At the DFT (LDA) level, neutral antisite Ca on the Mg sublattice in Ca4Mg3 (R-3) (28-atom cell) shows an electronic DOS in a window of about ±0.4 eV centered on the Fermi energy of 0.910 states/eV per atom.

At the DFT-PBEsol level, a (010)-oriented TiCu2 surface (Cmcm) (6.8 Å film) shows an electronic DOS in a window of about ±0.4 eV centered on the Fermi energy of 0.753 states/eV per atom.

According to DFT-HSE06, Pb substituting for Au in purple plague (AuAl2) (Fm-3m) (1 in 16) (remark: doubtful) has an electronic DOS in a window of about ±0.4 eV centered on the Fermi energy of 0.258 states/eV per atom.

According to r2SCAN+rVV10, NiPdZn10 (Imm2) has an electronic DOS in a window of about ±0.4 eV centered on the Fermi energy of 0.272 states/eV per atom and an enthalpy of mixing ΔH_mix from the P-62m end members PdZn5 and NiZn5 of 1.488 meV/atom.

According to DFT-HSE06, a neutral Sb vacancy in MnSnSb2O8 (Cmmm) (24-atom cell) (remark: not the ground state) has an electronic DOS in a window of about ±0.4 eV centered on the Fermi energy of 0.091 states/eV per atom, a spin polarization ratio near the Fermi energy of 90.56 %, a total spin magnetic moment of the cell of 5 μB and a largest local spin magnetic moment μ_spin of 2.816 μB.

According to DFT-PBEsol, substitutional Pt on the Ru site in WC-type RuB (1 in 18) has an electronic DOS in a window of about ±0.4 eV centered on the Fermi energy of 0.304 states/eV per atom.

At the DFT-r2SCAN level, a neutral Hf-site vacancy in HfMn4Al (F-43m) (24-atom cell) shows an electronic DOS in a window of about ±0.4 eV centered on the Fermi energy of 1.097 states/eV per atom, a spin polarization ratio near the Fermi energy of 13.57 % and a largest local spin magnetic moment μ_spin of 1.523 μB.

At the DFT-r2SCAN level, Cu substituting for Co in BaCoGa6 (P4/mmm) (1 in 4) shows an electronic DOS in a window of about ±0.4 eV centered on the Fermi energy of 0.429 states/eV per atom.